| crystal | symmetry | system | functional | remark | result |
|---|---|---|---|---|---|
| amorphous oxide with a metal composition of In:Ga:Zn = 3:1:1 | - | In atom (bonded to 6 O at 2.08 to 2.31 Å), defect-free, quenched sample 4 | LAK on r2SCAN geometries | such values missed their lab check, which had only other elements; a learned potential made the glass | ¹¹⁵In NQCC (C_Q) 199 MHz |
| 180° DW parallel to (11-20) in R3c LiNb0.250Ta0.750O3 | - | the Y wall, one random arrangement of 220 sites | PBEsol on r2SCAN+rVV10 geometries | not checked against measurements | σDW 86 mJ/m²; mean ΔEDW,mig (flat wall, single step) 24 mJ/m² |
| hydrolytic cleavage of the silicon–nitrogen bond of the SiCN model compound Si(NH2)3-NHCH3 facilitated by aqueous H3PO4 | - | 3 further explicit waters, etchant at 1 mol/L, associative path | ωB97M-V/SMD//B3LYP-D4 | this method missed its lab check | relative Gibbs energy of the pre-reactive complex (25 °C, separated reactants as zero) -28.1 kJ mol⁻¹; G(TS1) − G(separated reactants) for Si–O formation at 25 °C -3.5 kJ mol⁻¹; Gibbs free energy of the first intermediate (adduct) relative to the separated reactants at 25 °C -29.1 kJ mol⁻¹; ΔG(TS2, 2 H transfers) vs. separated reactants at 25 °C -23.8 kJ mol⁻¹; ΔG of the second intermediate vs. separated reactants (adduct, 25 °C) -85.5 kJ mol⁻¹; Gibbs free energy of TS3 (Si-N bond cleavage) relative to the separated reactants at 25 °C -41.6 kJ mol⁻¹ |
| aqueous conversion of [Sn(C2H4NO2)(OH)3(H2O)] (distorted octahedral, singlet, ligand bound by 1 amine N and 1 carboxyl O) to [Sn(C2H4NO2)(OH)3] (trigonal bipyramidal, singlet, ligand bound by 1 amine N and 1 carboxyl O) | - | balanced by liquid water; ligand, in any protonation state: glycinate | r2SCAN-D4/SMD//B3LYP-D4 with no outer waters | not checked against measurements | standard Gibbs energy difference (products − reactants) at 25 °C 21.1 kJ mol⁻¹ |
| S substituting for Cu at the (211) twin boundary in θ-CuAl2 | - | substituting for Cu 3.5 Å from the boundary plane, one solute atom per 0.74 nm² | DFT-r2SCAN | not checked against measurements | E_seg vs. substitutional solute in bulk CuAl2 (E_seg < 0: segregation favored) 0.52 eV |
| amorphous SiO2 with 4.1 F atoms/nm² | - | Al atom (in CH3AlCl; bonded to C and Cl, and to 2 O of the surface) of reacted AlMe2Cl (split into CH3AlCl (on O) and CH3 (on Si)), coverage 0.69 per nm² | PBEsol ΔSCF on r2SCAN+rVV10 geometries | not checked against measurements; one small patch, and a learned potential made the glass; the surface is metastable, as it has a lower form; other products may be lower | Al 2p3/2 core-level shift (CLS) referenced to Al coordinated by 2 C and Cl in the free AlMe2Cl molecule -0.15 eV |
| adsorbed H2O2 on unpassivated Si(100) with a p(2×2) buckled-dimer reconstruction | - | coverage 0.85 per nm², reacted: split into 2 × OH (on Si), 1 O-O bond opened | RPBE-D3//r2SCAN+rVV10 | the same calculation in r2SCAN+rVV10 missed its lab check; other products may be lower | reactive chemisorption energy, gas-phase reference (negative = exothermic) -6.16 eV |
| clean W(110) | - | C atom (bonded to 3 H and Si, and to W of the surface) of intact adsorbed SiMe3(NHSiMe3), coverage 0.88 per nm² | r2SCAN ΔSCF on r2SCAN+rVV10 geometries | its lab check passed, but had no case like this; at best metastable, as a reacted form is lower | C 1s core-electron binding energy (CEBE) from EF on a scale anchored to one measured line 283.92 eV |
| parallel bilayer of Bi2Se3 on InSe midway between AbbA BcAbC and AbbA CaBcA stacking | - | sites lettered from the bottom, anions in capitals, strained to a common lattice | rev-vdW-DF2 | not checked against measurements; sensitive to the choice of valence shells | energy relative to AbbA BcAbC stacking 20.72 meV per unit cell; van der Waals gap (distance between facing atomic planes) 3.034 Å |
| InGaZnO4 | P2/m | interstitial O, Ga and Zn ordered in rows, charge +1, spin 1/2, about Cs symmetry, nucleus: In with 6 O at 2.16 to 2.24 Å, 4.64 Å from the atom with the most spin | DD-PBE0 on HSE06 geometries | the state is in doubt; the isotropic part lacks core polarization | indium-115 isotropic HFC constant -9.91 MHz; ¹¹⁵In dipolar hyperfine coupling T (A∥ = A_iso + 2T) 0.20 MHz |
| rock-salt NZr | - | F replacing N (F_N) | DFT-r2SCAN | not checked against measurements | relaxation volume 4.0 Å3; biaxial strain coefficient of the formation energy, (001) plane, tensile strain positive -103 meV/%; strain coefficient of the formation energy for uniaxial stress along [100], tension positive -42 meV/% |
| 8 F atoms per nm² between two CsCl-type RhAl(110) crystals | - | listed from the bottom up, close-packed rows parallel | DFT-r2SCAN | an idealized interface; a lower structure may exist | Bader charge of interlayer F, averaged over atoms -0.95 e; closest F-Al approach 1.75 Å; closest F-Rh approach 2.23 Å |
| the reaction CH3OH* → CH2OH* + H* on Mo(111) | - | - | harmonic transition-state theory on RPBE//rev-vdW-DF2 | - | log10 of the forward rate constant in s⁻¹ at 200 °C 4.1; log10 of the forward rate constant in s⁻¹ at 300 °C 5.6; log10 of the forward rate constant in s⁻¹ at 400 °C 6.6; log10 of the backward rate constant in site⁻¹ s⁻¹ at 300 °C and unit coverages 4.6; log10 of the reaction probability per incident gas molecule at 300 °C -7.4 |
| amorphous In-Ga-Zn oxide (In:Ga:Zn = 4:2:3) | - | O atom (neighbours Zn at 2.04 Å (which has 3 O), Zn at 2.08 Å (4 O), In at 2.19 Å (6 O), In at 2.22 Å (6 O); 2.57 Å from the defect) at an O vacancy holding one H (charge -1; as H on metal; the missing O was bonded to 2 In and 2 Zn; nearest metals Zn at 1.8 Å, Zn at 1.9 Å, In at 2.1 Å, In at 2.5 Å and Zn at 3.6 Å) | HSE06 ΔSCF on r2SCAN geometries | not checked against measurements; a learned potential made the glass; it may ionize in a larger cell; metals trap two of the electrons, and in HSE06 such forms are almost never as stable as charge +1; without the cell's charged background, about 0.2 eV higher per unit of positive charge | O 1s core-level shift (CLS) from the mean O binding energy in the pristine film -0.54 eV |
| interstitial H in amorphous In-Zn oxide (In:Zn = 1:3) | - | 153-atom sample no. 2 | HSE06 (relaxed in HSE06) + transition-state theory with r2SCAN prefactors | a learned potential made the glass; the activation energy is too high, to judge by measurements | common logarithm of the defect's diffusion coefficient in cm² s⁻¹, charge state +1, 100 °C -20.8; common logarithm of the defect's diffusion coefficient in cm² s⁻¹, charge state +1, 200 °C -16.5; common logarithm of the defect's diffusion coefficient in cm² s⁻¹, charge state +1, 300 °C -13.7; common logarithm of the defect's diffusion coefficient in cm² s⁻¹, charge state +1, 400 °C -11.7 |
| H-covered 4H-SiC(0001) with bilayer steps, apart from the reacting sites | - | reaction SiH2Cl2(g) → SiH2Cl* + Cl* (dissociative adsorption; SiH2Cl goes to the C atom and Cl to the Si atom) at an atom of a step's edge and a top atom bonded to it (bare C and bare Si), 2.62 nm² cell | r2SCAN+rVV10 | this method missed its lab check on barriers; no saddle was found; the barrier from the intact adsorbed state is unknown | E_act, measured from the start of the reaction coordinate 0.00 eV |
| clean Si(001)-(2×1) with its surface layer replaced by Ge | - | reaction SiH2Cl2(g) → SiHCl2* + H* (dissociative adsorption) at the two atoms of one dimer (bare Ge and bare Ge), 2.36 nm² cell | r2SCAN+rVV10 | not checked against measurements | adsorption energy before reaction (negative if bound) -0.47 eV; energy of reaction, from isolated reactants to product -1.80 eV |
| fluorine substituting for oxygen in amorphous indium gallium zinc oxide (In:Ga:Zn = 3:1:2) | - | at an O site originally bonded to In at 2.09 Å, In at 2.10 Å, In at 2.15 Å | HISS | a learned potential made the glass; not checked against measurements; one site in one model; in a larger cell the conduction band may take its electrons; includes a lasting rearrangement of the glass | (-/+) thermodynamic transition level below the conduction band edge -0.41 eV |
| non-crystalline In-Zn oxide of metal composition In:Zn = 2:1 | - | O atom (bonded to 2 In and 2 Zn; 3.78 Å from the defect) at interstitial H (charge -1; as a hydroxyl; nearest metals Zn at 2.2 Å, In at 2.6 Å, Zn at 2.9 Å, In at 3.1 Å and In at 3.1 Å) | DFT-r2SCAN | not checked against measurements; a learned potential made the glass; the structure isn't a minimum in HSE06; it may ionize in a larger cell; metals trap two of the electrons, and in HSE06 such forms are almost never as stable as charge +1; includes a lasting rearrangement of the glass; without the cell's charged background, about 0.2 eV higher per unit of positive charge; with the core hole its sign may differ | initial-state ΔBE(O 1s) vs. the O mean in the defect-free film 0.81 eV; initial-state ΔBE(O 1s) vs. the same atom without the defect 0.49 eV |
| V_O + 2 F near the m-HfO2(001)/a-SiO2 interface | - | 0.2 Å into the monoclinic HfO2 from interface 1 | HISS | one site in one model; the defect moves or rebonds away from this site; includes a wider rearrangement of the stack; not checked against measurements | passivation reaction energy (negative if exothermic) exchanging atoms with F2 molecules (Fermi level at mid-gap of monoclinic HfO2) -6.13 eV; passivation reaction energy (negative if exothermic) from 2 HF, releasing H2 (Fermi level at mid-gap of monoclinic HfO2) -0.05 eV |
| Si(CH3)(OH)* fragmentation step giving SiCH3* + OH* on an Ru(0001) slab | - | - | r2SCAN+rVV10//rev-vdW-DF2 | not checked against measurements | reaction energy with each species adsorbed separately 0.16 eV |
| model of the native oxide film on cobalt, wurtzite CoO(0001) with bridging OH at a surface density of 5.7 nm⁻² | - | reaction O-H* + Ru(tmm)(CO)3 → O-Ru(CO)3(tmm·H)* (Ru(tmm)(CO)3 = tricarbonyl(trimethylenemethane)ruthenium), 1.40 nm² cell, gas at 10 Pa | transition-state theory on HSE06-D3(BJ)//r2SCAN+rVV10 | r2SCAN+rVV10 missed its lab check on sticking probabilities; the product can fall back, so it assumes a further step that takes 1 s; the saddle may be that of another motion; with estimated vibrations | log10 of the net rate per site in s⁻¹ at 150 °C, for this reaction in the absence of competing ones -11.1; log10 of the net rate per site in s⁻¹ at 250 °C, for this reaction in the absence of competing ones -11.6; log10 of the net rate per site in s⁻¹ at 350 °C, for this reaction in the absence of competing ones -11.9; log10 of the net rate per site in s⁻¹ at 450 °C, for this reaction in the absence of competing ones -12.2 |
| the gas-phase dissociation CHClBrI⁺ (rearranged) → CHBrI + Cl⁺ | - | - | ωB97M-V//ωB97X-D3(BJ) | not checked against measurements | reaction energy for dissociation at 0 K 6.61 eV |
| NH3(a) + F(a) → NH2(a) + HF(a) on tetragonal MoSi2(112) (Si-terminated) | - | - | harmonic transition-state theory on rev-vdW-DF2 | this method missed its lab check on barriers; a lower minimum than the products' lies just after the saddle | log10 of the backward rate constant in site⁻¹ s⁻¹ at 300 °C and unit coverages 12.9 |